Task: estimate the ωB97M-V//r2SCAN+rVV10 result for the reaction HfCp(NMe2)3 → Hf(C5H5)(NMe2)2* + NMe2* (HfCp(NMe2)3 = (cyclopentadienyl)tris(dimethylamido)hafnium) on HfO2 (amorphous, bare surface) (1.19 nm² periodic slab model) (remark: not checked against measurements; one patch of a glass that a learned potential made).
Answer: annealed-surface reaction energy, separated reactants to adsorbed products -4.51 eV

Q: What does transition-state theory on optB88-vdW//r2SCAN+rVV10 give for the reaction MoCl5 → MoCl4* + Cl* at a full inhibitor layer of acetone (bound by acetone → C3H5O* + ½ H2; 4.7 per nm²), less one molecule per cell, on clean tungsten (110) surface (lateral cell area 1.48 nm², under 10 Pa of gas) (remark: not checked against measurements; the inhibitors move aside, over an unknown barrier; with estimated vibrations)?
A: The Arrhenius activation energy of the reaction from the adsorbed state at 400 °C is 0.53 eV, the lg(k/s⁻¹) for the reaction starting from the adsorbed state, 400 °C is 9.3, the log10 of the backward rate constant (s⁻¹) at 400 °C is 11.8 and the log10 of the site-normalised forward rate (s⁻¹) at 400 °C, reverse step neglected is 4.1.

Q: What does r2SCAN+rVV10 give for the reaction O-H* + Co(iPr-amd)2 → O-Co(iPr-amd)* + HiPr-amd (Co(iPr-amd)2 = bis(N,N'-diisopropylacetamidinato)cobalt) at a full inhibitor layer of (dimethylamino)trimethylsilane (bound by SiMe3(NMe2) + H* → SiC3H9* + C2H7N; 2.8 per nm²) on amorphous SiO2 with 4.1 OH per 100 Å² of surface (1.45 nm² periodic slab model) (remark: not checked against measurements; a higher saddle may lie on the way; from a constrained structure, not a true saddle; one patch of a glass that a learned potential made; the slab has a lower form; the true top may be higher)?
A: The saddle-point energy relative to the isolated reactants is 1.68 eV, the activation barrier from the adsorbed state is 2.48 eV and the shift of the transition-state energy by the inhibitor, inhibited less uninhibited surface, each at its best site is 2.68 eV.

Q: What does r2SCAN+rVV10 give for the reaction RuO4 → RuO3* + O* at a full inhibitor layer of diethyl sulfide (bound by Et2S → C2H5S* + C2H5*; 2.2 per nm²) on clean (100)-oriented TiN surface (1.78 nm² periodic slab model) (remark: an unconfirmed saddle; other bonds change too)?
A: The transition-state Bader charge of the reacting Ti atom is 2.04 e, the transition-state Bader charge of the reacting Ru atom is 1.48 e and the transition-state Bader charge of the reacting O atom is -1.02 e.

Q: What does transition-state theory on optB88-vdW//r2SCAN+rVV10 give for the reaction Hf(NMe2)4 → C8H23HfN4* + H* (by C-H scission, on the surface's metal atoms; Hf(NMe2)4 = tetrakis(dimethylamido)hafnium) at a full inhibitor layer of aniline (bound by aniline → C6H6N* + ½ H2; 4.0 per nm²) on O-precovered Ru(0001) (θ = 0.25 ML, hcp hollows, 2×2 structure) (lateral cell area 1.76 nm², under 10 Pa of gas) (remark: not checked against measurements; a product has no bond to the surface, and might desorb; with estimated vibrations)?
A: The log10 of the backward rate constant (s⁻¹) at 250 °C is 8.1.